Calculated properties

orthorhombic CaO$_{4}$Tl$_{2}$ (No. 63), germanium-for-thallium substitution, substitution level 1/12
functional: DFT-LDA
remark: doubtful: it includes the strain energy of another functional's geometry
energy of substitution: -2.73 eV